Calculated properties

Task: estimate the HSE result for Ru replacing Al in alpha-alumina (charge 0, spin 1/2, about C3 symmetry, nucleus: O with 3 Al at 1.85 to 2.02 Å and 1 Ru at 2.03 Å, 2.03 Å from the atom with the most spin, mean of 3 alike).
Answer: isotropic ¹⁷O HFCC -0.77 MHz, uniaxial hyperfine constant b of the oxygen-17 nucleus (A∥ = a + 2b) -4.00 MHz, ¹⁷O NQCC 2.96 MHz, nuclear quadrupole coupling asymmetry η 0.63, Voronoi atomic spin population ρ 0.020 electrons and net p-electron spin within the atom's projector augmented-wave sphere 0.010 electrons

Task: estimate the PBEsol ΔSCF on r²SCAN+rVV10 geometries result for a Si atom (in SiH3; bonded to 3 H, and to 2 O of the surface) of the adsorbed product of the step O-H* + SiH3(NSi2H6) → O-SiH3* + disilazane on hydroxylated monoclinic HfO2(-111), with 2.3 terminal OH and 2.3 bridging OH per nm² (coverage 0.76 per nm²) (remark: its lab check passed, but had no case like this; the product may have lower forms).
Answer: Si 2p3/2 BE (vs. E_vac of the adsorbate-free surface, one-point calibration to experiment) 106.11 eV

Q: What does r²SCAN give for RhSi (rhodium silicide) (space group No. 198) (B20 structure, shear plane (001), shear direction [110], other stress components held at zero)?
A: The d(Rh–Rh) (most elongated Rh–Rh bond, shear strain γ = 0%) is 2.891 Å, the d(Rh–Rh) (most elongated Rh–Rh bond, shear strain γ = 1.4%) is 2.908 Å, the d(Rh–Rh) (most elongated Rh–Rh bond, shear strain γ = 3.5%) is 2.935 Å, the d(Rh–Rh) (most elongated Rh–Rh bond, shear strain γ = 7%) is 2.984 Å, the d(Rh–Rh) (most elongated Rh–Rh bond, shear strain γ = 10.5%) is 3.042 Å and the d(Rh–Rh) (most elongated Rh–Rh bond, shear strain γ = 14%) is 3.110 Å.

Task: estimate the r²SCAN result for a vacancy of O next to a vacancy of Zr in HfZrO4 (space group Pc) (on the O site with 1 Hf + 2 Zr neighbours at a mean 2.11 Å, net spin 0 μB at charge 0 and 1 μB at charge -1) (remark: one charge is never the lowest (negative U)).
Answer: ΔQ (0/-1) 3.76 amu^½ Å and ΔR_max between charge states 0 and -1 0.47 Å

Task: estimate the HSE result for a regular aluminum–oxygen bond near the interface of Al2SiO5 on GaN(0001) (1.1 Å into the amorphous Al2SiO5 from interface 2, the N face, (000-1), of GaN against Al2SiO5, total charge 0, reaction: Al-O + H2 → Al-H + H-O) (remark: one path at one site in one model; the bonds that change differ from those named; the products have a lower arrangement; not checked against measurements).
Answer: FS energy referenced to the separated reactants, neutral site and gas-phase H2 2.16 eV

Q: What does LAK on r²SCAN geometries give for an In atom (bonded to 5 O; to 6 O without the defect; 2.33 Å from the defect) at an O vacancy holding one H (charge -1; as H on metal; the missing O was bonded to 3 In and 1 Ga; nearest metals Ga at 1.6 Å, In at 1.8 Å, In at 2.3 Å, In at 2.7 Å and In at 3.4 Å) in amorphous oxide with a metal composition of In:Ga:Zn = 3:1:1 (remark: such values missed their lab check, which had only other elements; a learned potential made the glass; metals trap two of the electrons, and in HSE06 such forms are almost never as stable as charge +1)?
A: The quadrupole coupling constant C_Q of ¹¹⁵In is -128 MHz.

Q: What does r²SCAN+rVV10 give for initially clean Nb(110) after adsorption of 3.3 I atoms per nm² (in-plane supercell area: 0.92 nm2)?
A: The average Bader charge on added I atoms coordinated to 3 Nb is -0.60 e and the average I-Nb distance for added I with 3 bonded Nb neighbors is 2.955 Å.

Q: What does r²SCAN ΔSCF give for a pair made of Hf replacing Ga and Zn replacing Ga in beta-gallium oxide (charge 0, on the Ga site with 6 O at 1.94 to 2.07 Å, atom: Hf with 6 O at 1.97 to 2.19 Å, part of the defect) (remark: such values missed their lab check, which had only other elements; the frozen core may make Hf's shifts 10 to 20% too large)?
A: The Hf 4f core-level binding energy shift relative to substitutional Hf on the Ga site in charge state +1 is -0.56 eV, the initial-state term of ΔEB(Hf 4f) (reference: Hf on the Ga site, defect charge +1) is -0.56 eV and the Hf 4f XPS shift due to final-state effects (referenced to hafnium substituting for gallium in the +1 charge state) is 0.00 eV.

Q: What does r²SCAN+rVV10//rev-vdW-DF2 give for the reaction Zr(MeCp)2* → Zr(cyclo[C(CH3)CHCCHCH])(MeCp)* + H* on Al-terminated D023-ZrAl3(110) (remark: this method puts whole depositions too far uphill; an adsorbate's ring lies on the surface, and has nearly left its metal)?
A: The reaction energy for separately adsorbed reactants and products is -0.36 eV.

Q: What does PBEsol on rescaled r²SCAN geometries give for an unsupported nanowire of diameter 0.65 nm with its axis along [0001], made of Ta2N (ditantalum nitride) (space group No. 164) (12 atoms per unit cell, composition Ta8N4)?
A: The density of states at the Fermi level is 0.949 states/(eV atom).

Task: estimate the r²SCAN+rVV10 on r²SCAN geometries result for an Fe atom dissolved interstitially in amorphous Al2O3 (charge state q = +3, electron chemical potential at midgap, average over the cells' most stable sites) (remark: not checked against measurements; a learned potential made the glass; the glass settled further in some cells).
Answer: solution energy with respect to elemental bulk Fe 2.44 eV and incorporation energy relative to an isolated Fe atom -2.44 eV

Task: estimate the HSE result for wurtzite ZnS with Ca on 8.33% of the cation sites (stress-free, one quasi-random Zn44Ca4S48 cell) (remark: not checked against measurements).
Answer: cell length a 3.895 Å and lattice constant c 6.316 Å

Q: What does r²SCAN give for Fe migration by the vacancy mechanism in Nb4N3 (space group I4/mmm) (on Nb's site, paired with a vacancy of Nb)?
A: The Bader charge of Fe in the lowest-energy configuration is 0.59 e, the μ(Fe) in the lowest-energy state is 3.11 μ_B, the ground-state relaxation volume is -5.3 Å3, the shortest Fe–N interatomic distance in the most stable configuration is 2.22 Å and the shortest Fe–Nb interatomic distance in the most stable configuration is 2.82 Å.

Q: What does r²SCAN give for Ta on W's site next to a vacancy of W in 2H-WS2 (space group P63/mmc) (2H polytype, at the measured lattice, charge -1) (remark: such values missed their lab check, which had only other elements)?
A: The mean initial-state S 2p binding energy shift of 2 atoms at 1.9 Å from the defect centre, relative to the pristine crystal is -1.48 eV, the initial-state W 4f BE shift vs. pristine bulk (one atom, 2.7 Å from defect center) is -0.26 eV, the S 2p BE(defective) − BE(pristine), initial state only, 2-atom mean for the lower-valued of 2 kinds of site at 2.9 Å from the defect centre is -1.13 eV, the sulfur 2p initial-state chemical shift in binding energy, referenced to the perfect lattice and averaged over the 2 atoms in the higher-valued of 2 distinct sets lying 2.9 Å from the centre of the defect is -0.55 eV, the initial-state S 2p BE shift vs. pristine bulk (one atom, 3.6 Å from defect center) is -1.09 eV and the initial-state S 2p BE shift vs. pristine bulk (one atom at 3.7 Å from the defect center, lower-valued of 2 distinct environments there) is -1.13 eV.

Q: What does optB88-vdW//rev-vdW-DF2 give for PtF adsorbed on the Pt (111) facet (remark: the same calculation in rev-vdW-DF2 missed its lab check)?
A: The formation energy with Pt(s), HF(g) and H2(g) as reference states is 0.93 eV.

Task: estimate the r²SCAN+rVV10 result for a Mn adatom on Cu(100) (adsorbed without reacting with the surface) (remark: this method missed its lab check).
Answer: energy released on adsorbing a free atom from vacuum (positive if exothermic) 2.82 eV

Task: estimate the r²SCAN result for an O atom (bonded to 3 In and 1 Zn; 3.12 Å from the defect) at two interstitial H from a split H2 (charge 0; as one H on metal and a hydroxyl; the metals nearest to either H are In at 1.9 Å, Zn at 2.4 Å, Zn at 2.4 Å, Zn at 2.5 Å and Zn at 2.5 Å) in amorphous In-Ga-Zn oxide (In:Ga:Zn = 2:1:2) (remark: such values missed their lab check; a learned potential made the glass).
Answer: oxygen-17 quadrupolar coupling C_Q 2.59 MHz and asymmetry parameter of the nuclear quadrupole interaction 0.20

Task: estimate the GGA-PBEsol result for diffusion of the pair of substitutional Mo and a vacancy on Si sites in bulk fluorite NiSi2 (remark: not checked against measurements; not relaxed in its magnetic state).
Answer: E_mig 2.25 eV

Task: estimate the HSE result for Ni replacing La in hexagonal lanthanum oxide (charge +1, spin 2, about Cs symmetry, nucleus: La with 7 O at 2.32 to 2.68 Å, 5.97 Å from the atom with the most spin) (remark: hardly checked against measurements for such a metal; a lower, rearranged state exists; the isotropic part lacks core polarization).
Answer: A_iso(¹³⁹La) 0.01 MHz and axial component T of the ¹³⁹La A-tensor (A∥ = a_iso + 2T) 6.97 MHz

Q: What does r²SCAN give for Zn2SnO4 (P4122) with 12.5% of the Sn sites occupied by Sb (1.5×10²¹ cm⁻³) (regularly spaced neutral dopants, constrained to the pristine r2SCAN cell) (remark: not checked against measurements)?
A: The Δ_SOC(EF − EC) for the undoped host with rigid bands at the same electron concentration n is 0.000 eV.

Task: estimate the r²SCAN+rVV10 result for the band of the Mo-O stretch of O bonded to Mo (one mode per cell) at the reacting site after the step MoO2Cl2 → MoO2Cl* + Cl* on adsorbate-free rutile TiO2(110) (slab model with a cell area of 1.1 nm²) (remark: the product may have lower forms).
Answer: ⟨d⟩ of the stretching bonds 1.667 Å and Cartesian force constant of the bonded pair projected onto the bond axis 52.2 eV/Å²

Task: estimate the HISS result for a Si dangling bond (backed by three Si) near the interface of HfO2 on Si(001) (0.7 Å into the Si from interface 2, the lower (001) face of Si against HfO2, total charge 0, reaction: Si• + HF → Si-F + H) (remark: one path at one site in one model; the released atom ends up bonded, not free; the reactants have a lower arrangement; a carrier stays in the bands, so the reacting atoms have another charge; not checked against measurements).
Answer: energy of the final state relative to the initial state -1.03 eV

Task: estimate the r²SCAN with semicore states result for an O atom (bonded to 1 Ga and 3 Zn at 1.91 to 2.17 Å) in amorphous GaZnO_x (Ga/Zn = 1/1) (pristine, quenched model 8) (remark: such values missed their lab check; a learned potential made the glass).
Answer: oxygen-17 quadrupolar coupling C_Q -2.86 MHz

Q: What does HISS give for N_O near the a-Al2O3/a-InGa3Zn2O8 interface (distance to interface 1 = 2.5 Å, in a-InGa3Zn2O8, nearest neighbors 2 × Ga, 2 × Zn) (remark: one site in one model; a metastable level in HSE06; includes a wider rearrangement of the stack; not converged with the cell's size; an unsure charge correction; the same calculation in HSE06 missed its lab check)?
A: The thermodynamic transition level ε(+3/+2) relative to the valence band maximum of amorphous InGa3Zn2O8 is 2.47 eV.

Q: What does RPBE//r²SCAN+rVV10 give for the etch step (*GeH)(*Si)2Si(OH) + H2O(g) → (*GeH)(*Si)Si(OH)2 + *SiH (H2O breaking the Si-Si back bond) on Si0.5Ge0.5(100), with OH on each dimer's Si and H on its Ge, on alternate sides of the row (at a site where one Si atom starts bonded to O at 1.66, Si at 2.35, Si at 2.37, Ge at 2.47 Å, 1.22 nm² cell) (remark: r2SCAN+rVV10 missed its lab check on barriers; one random arrangement of the alloy)?
A: The intrinsic barrier from the adsorbed state is 1.72 eV, the apparent activation barrier relative to the separated reactants is 1.51 eV and the barrier height for the reverse reaction is 1.51 eV.

Task: estimate the BEEF-vdW on rescaled rev-vdW-DF2 geometries result for one Rh atom filling a single Nb vacancy 1.2 Å beneath the Si-terminated (10-12) facet of NbSi2 (remark: the same calculation in rev-vdW-DF2 missed its lab check on pure metals).
Answer: formation energy of substitutional Rh on the Nb site (referenced to the elemental solids) -0.09 eV and segregation energy E_seg with respect to the same type of site at a depth of 4.1 Å (negative if this site is favoured) -0.95 eV

Task: estimate the HSE06 on r²SCAN geometries result for an O atom (bonded to 2 In and 1 Ga; 3.30 Å from the defect) at interstitial H (charge +1; as a hydroxyl; nearest metals Ga at 2.4 Å, In at 2.6 Å, In at 2.7 Å, In at 3.0 Å and Ga at 3.1 Å) in amorphous InGaO_x (In/Ga = 1/2) (remark: such values missed their lab check; a learned potential made the glass).
Answer: oxygen-17 quadrupolar coupling C_Q 5.66 MHz

Task: estimate the CCSD(T)//ωB97X-D3(BJ) result for the gas-phase dissociation Ge(allyl)Me3 → Ge(allyl)Me2 + CH3 (remark: not checked against measurements).
Answer: ΔE_diss(0 K) 3.45 eV

Task: estimate the r²SCAN result for an O atom (bonded to 2 In and 2 Ga; 2.99 Å from the defect) at interstitial H (charge -1; as H on metal; nearest metals In at 1.8 Å, Zn at 2.5 Å, Ga at 2.9 Å, In at 3.1 Å and Ga at 3.1 Å) in a-InGaZnO4 model prepared by cooling at 3 K/ps (remark: not checked against measurements; a learned potential made the glass; usually not the lowest form at this charge; includes a lasting rearrangement of the glass; without the cell's charged background, about 0.2 eV higher per unit of positive charge; with the core hole its sign may differ).
Answer: initial-state oxygen 1s core-electron binding energy minus its mean value in the film without defects 0.38 eV and change in the atom's initial-state O 1s binding energy on introducing the defect -0.34 eV

Task: estimate the rev-vdW-DF2 result for the reaction AlH2Cl* → AlHCl* + H* on Al/Cu-terminated η2-CuAl(001) (axes b < c < a) (remark: this method missed its lab check).
Answer: barrier height from the adsorbed reactant to the transition state 0.70 eV and ETS relative to the gas-phase reactant -1.40 eV

Q: What does r²SCAN+rVV10 give for polar orthorhombic ZrO2 (space group 29) with cation-site Gd at 12.5% and compensating O vacancies on 3.12% of the O sublattice ((001) thin film under +2% biaxial strain, one quasirandom Zr28Gd4O62 supercell) (remark: a more distorted form of the stress-free polar phase is lower)?
A: The effective coordination number of Gd is 6.8, the mean bond distance of Gd to its bonded neighbours is 2.347 Å, the effective coordination number of Zr is 6.4, the mean bond distance of Zr to its bonded neighbours is 2.148 Å, the effective coordination number of O is 3.2 and the mean bond distance of O to its bonded neighbours is 2.162 Å.

Task: estimate the HSE06 on r²SCAN+rVV10 geometries result for the perovskite phase of LaLuO3 ((111) film, +2% epitaxial strain, P21/c structure) (remark: not checked against measurements; 4f levels left out).
Answer: calculated VBM–CBM gap 6.55 eV